intermetallic Y2CoAl8 (space group P4/mmm), neutral aluminum vacancy (V(Al)) by r2SCAN with the RPA's correction -> formation energy of a neutral Al vacancy including the random phase approximation correction 1.48 eV